First-principles data

| Compound | Symmetry | System | expt. | Theory | Electron affinity [eV] |
|---|---|---|---|---|---|
| InN3ScY | - | slab cut parallel to the (110) plane, thickness ≈ 10 Å | - | LAK | 2.8 |
| ordered SnS0.5Se0.5 (1 0 0) | Pmn21, orthorhombic | 8.2 Å slab | - | HSE06@PBE | 3.9 |
| zinc-blende AlAs (1 1 0) | F-43m, cubic | 22.3 Å slab | AlAs (zincblende, F-43m): electron affinity = 3.5 eV (298 K) | HSE06@PBE | 4.1 |
| Cs2FH (11-20) | R-3m, rhombohedral | 4.3 Å slab | - | PBEsol | 0.6 |